Computed values

[DFT-HSE06] RhLiF4 [No. 65], under uniaxial strain of +2.4% in the [010] direction (remark: doubtful: two programs disagree under PBEsol): longest center-to-vertex distance in the F coordination polyhedron = 2.320 angstrom
[DFT-r2SCAN] BaAsF [No. 63]: longest center-to-vertex distance in the F coordination polyhedron = 2.660 angstrom
[DFT-r2SCAN] ScAg2F5 [No. 71], at 6 gigapascals: longest center-to-vertex distance in the F coordination polyhedron = 1.996 angstrom, (V − V_0)/V_0 = -8.271 %
[DFT-r2SCAN] Rb4I3BrF4 [Amm2]: longest center-to-vertex distance in the F coordination polyhedron = 2.949 angstrom
[HSE06+D3] CClF3 [No. 36], at 4 gigapascals: longest center-to-vertex distance in the F coordination polyhedron = 1.332 angstrom, (V − V_0)/V_0 = -22.60 %
[DFT-r2SCAN] ZnK3F6 [No. 2], biaxial ε_∥ = -1.5%, (001) plane: longest center-to-vertex distance in the F coordination polyhedron = 1.969 angstrom, strain along the (001) plane normal = 2.041 %
[DFT-r2SCAN] SnCa3F2 [No. 63], biaxial ε_∥ = -0.8%, (001) plane: longest center-to-vertex distance in the F coordination polyhedron = 2.294 angstrom, strain along the (001) plane normal = 0.491 %
[DFT-HSE06] Ca4TeSeF4 [Cmmm]: longest center-to-vertex distance in the F coordination polyhedron = 2.337 angstrom
[DFT-PBEsol] MnEuSbF [No. 59], at 3 gigapascals: longest center-to-vertex distance in the F coordination polyhedron = 2.468 angstrom, (V − V_0)/V_0 = -4.632 %
[DFT-HSE06] Bi2CsF7 [No. 65], under uniaxial strain of -0.75% in the [001] direction: longest center-to-vertex distance in the F coordination polyhedron = 2.350 angstrom, ⟨ε_⊥⟩ = 0.131 %
[DFT-r2SCAN] SnInF5 [No. 71], biaxial ε_∥ = +0.75%, (001) plane: longest center-to-vertex distance in the F coordination polyhedron = 2.076 angstrom, strain along the (001) plane normal = -0.193 %
[DFT-HSE06] Li3NaB2F10 [No. 12]: longest center-to-vertex distance in the F coordination polyhedron = 1.973 angstrom
[DFT-HSE06] AlMnF5 [No. 71], biaxial ε_∥ = +0.8%, (100) plane: longest center-to-vertex distance in the F coordination polyhedron = 2.039 angstrom, strain along the (100) plane normal = -0.376 %
[r2SCAN+D3(BJ)] BiMgSbF12 [No. 1]: longest center-to-vertex distance in the F coordination polyhedron = 2.070 angstrom
[r2SCAN+D3(BJ)] SeOF2 [No. 29]: longest center-to-vertex distance in the F coordination polyhedron = 1.754 angstrom